Calculated properties

r²SCAN gives the (010) face of barium zinc oxide (BaZn2O3) (space group No. 71) a surface formation energy of 0.83 J/m². r2SCAN+rVV10 predicts that the (010) surface of CaBi2 (space group Cmcm) has a surface formation energy of 0.54 J/m².